Calculated properties

thermal ALD of platinum on the (111) surface of Pt from trimethyl(cyclopentadienyl)platinum(IV) and then (CH$_{3}$)$_{3}$CNH$_{2}$, doses: 10 Pa for 2 s then 100 Pa for 10 s, with 5 s purges / a mean-field microkinetic model on r2SCAN+rVV10//rev-vdW-DF2 (worse than guessing on published processes) (remark: this model missed its lab check; the precursor already loosens a ligand as it lands; the model has no sink for the precursor's carbon, so any that stays limits growth; no growth of Pt, with solid C favoured; that may be false, as this functional puts deposition too far uphill) / net Pt growth per cycle (100 °C) 0.00 atoms/nm² / net Pt growth per cycle (200 °C) 0.00 atoms/nm² / net Pt growth per cycle (300 °C) 0.00 atoms/nm² / net Pt growth per cycle (400 °C) 0.00 atoms/nm²
PtSi deposition on the Si-terminated (011) face of PtSi (indexed with b < a < c) by thermal ALD with successive exposures to Pt(CH$_{2}$CHCH$_{2}$)$_{2}$ and SiH$_{2}$Cl$_{2}$, doses: 10 Pa for 2 s then 100 Pa for 10 s, with 5 s purges / a mean-field microkinetic model on RPBE//rev-vdW-DF2 (worse than guessing on published processes) (remark: this model missed its lab check; growth from the precursor alone may be false; the model has no sink for the precursor's carbon, so any that stays limits growth; saturation is unsure, as dense layers rebuild the surface; no growth of PtSi; that may be false, as this functional puts deposition too far uphill) / net Pt growth per cycle (200 °C) 0.00 atoms/nm² / net Si growth per cycle (200 °C) 0.00 atoms/nm²